Calculated properties

| Formula | Space group | Case | Theory | Remark | Static dielectric constant | lab value |
|---|---|---|---|---|---|---|
| K2CdGeS4 | C2 | - | r²SCAN | - | 10 | - |
| Br1 Cd1 H1 O1 | P63mc | - | r²SCAN | - | 9 | - |
| Be1 Hg1 Se3 Zn1 | Imm2 | - | GGA-PBEsol | doubtful | 15 | - |
| cubic ceric oxide | - | [001]–[110] shear strain: +3% | r²SCAN | - | 28 | unstrained CeO2 (cubic, Fm-3m): static permittivity = 26 |
| Ca1 H6 Ru1 Sr1 | F-43m | - | r2SCAN+D3(BJ) | - | 11 | - |
| O6 Sc2 Si1 Zn1 | R3 | - | r²SCAN | - | 18 | - |
| Al2 Ga2 In1 P5 | I-4m2 | - | GGA-PBEsol | doubtful | 12 | - |
| Na1 Rh1 Se2 | R3m | - | GGA-PBEsol | doubtful | 19 | - |
| Hf1 P4 Pt4 Ti2 | I-42m | - | GGA-PBEsol | doubtful | 21 | - |
| As1 Ba3 Be3 H3 P2 | R3 | - | r²SCAN | - | 14 | - |
| cadmium metastannate | P21/m | - | r²SCAN | - | 9 | - |
| rock-salt PbTe | Fm-3m | +1.2% uniaxial strain along [111] | SG4 | doubtful | 148 | unstrained PbTe (Fm-3m): static permittivity = 400 (300 K, paraelectric; small-field value at 77 K about twice as large) |
| As1 Au2 S4 Sb1 | P1 | - | GGA-PBEsol | doubtful | 20 | - |
| Ga1 In3 O6 | R3 | - | GGA-PBEsol | - | 14 | - |
| In6 O12 W1 | R-3 | biaxial ε_∥ = +1.5%, (0001) plane | GGA-PBEsol | - | 48 | - |
| ferroelectric orthorhombic zirconium(IV) oxide | - | biaxial ε_∥ = +1%, (010) plane | r²SCAN | - | 27 | unstrained ZrO2 (phase not stated): static permittivity = 25 (approximate value) |